First-principles data

With r2SCAN ΔSCF on r2SCAN+rVV10 geometries, we obtain for a surface O atom (bonded to H and Al, and to Si of the adsorbate; 0.1 Å below the adsorbate-free surface's top heavy atom) beside intact adsorbed SiMeCl3 on a-Al₂O₃ functionalized with OH at 7.2 groups/nm² (coverage 0.90 per nm²) (remark: its lab check passed, but had no case like this; one small patch, and a learned potential made the glass; the surface is metastable, as it has a lower form; at best metastable, as a reacted form is lower; a bond of the surface opens) a core-level O 1s binding energy (from the vacuum level of the adsorbate-free surface, calibrated to one measured line) of 538.52 eV, a core-level O 1s binding-energy shift (relative to the substrate's own line) of 2.49 eV, an initial-state part of the O 1s shift (relative to the substrate's own line) of 1.99 eV and a final-state (screening) part of the O 1s shift (relative to the substrate's own line) of 0.50 eV. With HSE06 ΔSCF on r2SCAN+rVV10 geometries, we obtain for an O atom (in a molecule with no bond to the surface; bonded to C; accepting 2 H bonds from O) of intact adsorbed MeCHO on amorphous SiO2 with 4.1 OH per nm² (coverage 0.69 per nm²) (remark: its lab check passed, but had no case like this; one small patch, and a learned potential made the glass; the surface is metastable, as it has a lower form; at best metastable, as a reacted form is lower; less sure, as electrons probably drifted into a level that the hole pulls down) a core-level O 1s binding energy (from the vacuum level of the adsorbate-free surface, calibrated to one measured line) of 539.05 eV and a core-level O 1s binding-energy shift (relative to the substrate's own line) of 0.88 eV. Calculations on a surface O atom (bonded to 3 Hf; 3.9 Å below the adsorbate-free surface's top heavy atom) beside intact adsorbed Sn(NMe2)4 on a-HfO₂ functionalized with OH at 6.7 groups/nm² (coverage 0.84 per nm²) with PBEsol ΔSCF on r2SCAN+rVV10 geometries (remark: its lab check passed, but had no case like this; one small patch, and a learned potential made the glass; at best metastable, as a reacted form is lower; a bond of the surface opens) yield a core-level O 1s binding energy (from the vacuum level of the adsorbate-free surface, calibrated to one measured line) of 534.42 eV and a core-level O 1s binding-energy shift (relative to the substrate's own line) of -0.09 eV.